Calculated properties

monoclinic hafnia, complex of a calcium-on-hafnium substitution and an interstitial copper atom (Ca_Hf–Cu_i), charge +1, atom: O with 1 Cu at 1.82 Å, 2 Hf at 2.11 to 2.19 Å and 1 Ca at 2.32 Å, 1.8 Å from the defect by r2SCAN ΔSCF (remark: such values missed their lab check) => O 1s BE shift due to initial-state effects, relative to the same lattice site in the pristine bulk 1.19 eV
Ho-doped m-Hf0.5Zr0.5O2 (P21/c), 18.8 cat% Ho, with 4.69% compensating O vacancies, zero stress, one Hf13Zr13Ho6O61 special quasirandom structure (SQS) by DFT-PBEsol => tr(ε^S)/3 (static, relative) 18.5, lowest principal static dielectric constant at constant strain 16.3, ε2^S (static, ε1^S ≤ ε2^S ≤ ε3^S, principal values) 19.0, largest eigenvalue of the static dielectric tensor at fixed strain 20.1
amorphous In-Ga-Zn oxide (In:Ga:Zn = 1:4:1), O atom (neighbours Ga at 1.80 Å (which has 4 O), Zn at 1.91 Å (4 O), In at 2.39 Å (5 O)), defect-free, quenched sample 8, 1 eV broadening, energy scale calibrated to ZnO's measured peak by LAK with a full core hole on r2SCAN geometries (remark: not checked against measurements; a learned potential made the glass) => O K-edge σ_abs at peak 1 of 5 0.93 Mb, O K-edge XANES peak height (absolute cross section, 2nd of 5 peaks) 0.91 Mb, O K-edge absorption cross section at the 3rd of 5 peaks 0.64 Mb, σ_peak (O K-edge, peak 4 of 5) 0.44 Mb, σ_peak (O K-edge, peak 5 of 5) 0.43 Mb
wurtzite gallium(III) nitride (P63mc, No. 186), complex of an indium-on-gallium substitution and a silicon-on-gallium substitution (In_Ga–Si_Ga), charge +1, C1 symmetry, local vibrational mode: the 3rd highest of 7, mainly a stretch of N-Si by DFT (r2SCAN) (remark: may lie within the host's longitudinal optical band) => wave number within the harmonic approximation 774 cm-1, ω_harm (defect ²⁸Si → ³⁰Si) 770 cm-1, harmonic vibrational frequency with one ¹⁴N atom 1.78 Å from the defect's Si replaced by ¹⁵N 759 cm-1
bare W(110), ordered monolayer of the alcohol C10H5F17O (R-OH → RO* + ½ H2, R = 1H,1H,2H,2H-perfluorodecyl), 2.36 molecules per nm², 1 per cell by r2SCAN+rVV10 on rev-vdW-DF2 geometries (remark: this kind of calculation missed its lab check; such changes were mostly too negative) => overlayer-induced change in work function ΔW -0.94 eV
electron-impact ionization of the gaseous tetrahydrofuran adduct of W(CO)4 with loss of neutral THF, giving W(CO)4⁺ and 2 electrons, thf: tetrahydrofuran by B2GP-PLYP-D3(BJ)//ωB97X-D3(BJ) (remark: not checked against measurements) => thermodynamic threshold (T = 0 K) 10.04 eV
CH3CH2I adsorbed on Rh(111) precovered with 1.3 hfac per nm², 1.57 nm² cell, hfac: hexafluoroacetylacetonate by optB88-vdW//rev-vdW-DF2 (remark: the same calculation in rev-vdW-DF2 missed its lab check on clean surfaces) => surface binding energy of the adsorbate, Eb (negative if bound) -1.66 eV
zinc-blende Si0.5Ge0.5, germanium divacancy (V_Ge–V_Ge), chemically ordered alloy, total spin moment of 0 μ_B in the 0 charge state and 1 μ_B in the -1 charge state by hybrid DFT (HSE06) (remark: the same atoms are lower as another defect; the spin is unsure; may be a broken-symmetry spin state; such values missed their lab check) => free-to-bound emission linewidth at 0 K (electron capture in charge state 0) 0.13 eV, luminescence band width at 0 K for capture of a hole by the defect with charge -1 0.08 eV
hydroxylated monoclinic ZrO2(-111), with 4.5 bridging OH per nm², Br atom (in Br3Zr; bonded to Zr, and to Zr of the surface; accepting an H bond from O) of the adsorbed product of the step O-H* + ZrBr4 → O-ZrBr3* + HBr, coverage 0.75 per nm² by PBEsol ΔSCF on r2SCAN+rVV10 geometries (remark: its lab check passed, but had no case like this; the product may have lower forms) => Br 3d5/2 core ionization energy (relative to the vacuum level of the surface with no adsorbate, calibrated using one experimental peak) 73.63 eV
single rhodium adatom supported on monolayer SnS2 in the 1T phase by transition-state theory on rev-vdW-DF2 with r2SCAN+rVV10's prefactor (remark: the same calculation in r2SCAN+rVV10 missed its lab check on barriers) => hopping rate per path in the easiest direction at 25 °C 4.2e-15 s⁻¹, hopping rate per path in the easiest direction at 100 °C 1.3e-09 s⁻¹, hopping rate per path in the easiest direction at 250 °C 0.0022 s⁻¹, hopping rate per path in the easiest direction at 400 °C 6.5 s⁻¹
GaAs (F-43m) with 6.25% of the Ga atoms replaced by Sc (1.4×10²¹ cm⁻³), non-SOC calculation, ordered array of neutral impurities, host at its undoped r2SCAN lattice constants by TASK on r2SCAN geometries (remark: not checked against measurements) => ΔE_VBM (doped minus undoped, host cores aligned) -0.141 eV, unfolded weight at the valence band edge Ev 93 %, Sc-projected weight of the valence-band edge 6.8 %, host-core-aligned shift of the conduction band minimum (CBM) with doping 0.157 eV, unfolded spectral weight of the conduction band minimum 86 %, percentage contribution of scandium to the conduction band minimum (CBM) 0.2 %
HfC (hafnium monocarbide) (Fm-3m, No. 225), one Cl atom captured by the C monovacancy by RPBE on rescaled r2SCAN geometries (remark: not checked against measurements) => log₁₀(N_vac/N_host) for a trapped Cl fraction of 0.5 at T = 100 °C -63.9, log₁₀(N_vac/N_host) for a trapped Cl fraction of 0.5 at T = 400 °C -34.8, log₁₀(N_vac/N_host) for a trapped Cl fraction of 0.5 at T = 800 °C -21.3